We ran DFT (PBEsol) on Zn3MgEu4Ge4 [Imm2] and found that its lowest optical phonon at the zone centre (negative if imaginary) is -41.43 cm⁻¹.
When PdSi [F-43m] is calculated with r2SCAN meta-GGA, the density of states within about 0.2 eV of the Fermi level is 0.418 states/eV per atom, the mean Fermi velocity is 10.23 10⁵ m/s and the energy relative to the Pnma structure is 518.0 meV/atom.
When CaBaF2 [R-3m] is calculated with DFT-LDA, the bulk modulus is 58 GPa.
When In8As7Sb [P-4m2] is calculated with SevenNet-0 (machine-learned potential) (remark: without LO-TO splitting), the highest zone-center phonon is 195 cm-1.
When W5NbMo2 [Cmmm] is calculated with r2SCAN meta-GGA, the calculated band gap is 0.0 eV.
When CoIrSi [P4/nmm] is calculated with r2SCAN meta-GGA, the formation energy is -0.4 eV/atom.
We ran MS1 on FeMn2Nb [P4/mmm] (remark: doubtful: it includes the strain energy of another functional's geometry) and found that its formation energy is 0.1 eV/atom.
We ran Stillinger-Weber (force field) on Hg2Cd2SSe3 [P3m1] and found that its elastic constant C44 is 23.58 GPa, its Poisson's ratio (Hill average) is 0.297, its longitudinal speed of sound in a polycrystal is 3.640 km/s, its transverse speed of sound in a polycrystal is 1.955 km/s and its elastic Debye temperature is 216.3 K.